DFT results

PBE0 run on Sc2O3 (space group R-3c) finished: calculated direct band gap = 6.95 eV, density = 3.94 g/cc; vs experiment: Sc2O3 (cubic, Ia-3): band gap 6.0 eV, density 3860 kg/m³
r2SCAN run on Fe10V2Dy (space group Immm) finished: K_0 = 135 GPa
G0W0@HSE06 with spin-orbit coupling run on Bi3Ga4As (space group P-43m) finished: E_inv (G0W0, negative for inverted bands) = -1.17 eV, energy margin of the topological classification (G0W0) = 1.17 eV
r2SCAN run on hexagonal antiperovskite BiBa3N finished: electric field gradient V_zz at the N site = -0.74 10²¹ V/m², asymmetry parameter of the electric field gradient at the nitrogen site = 0.00, magnitude of e²qQ/h for ¹⁴N = 0.365 MHz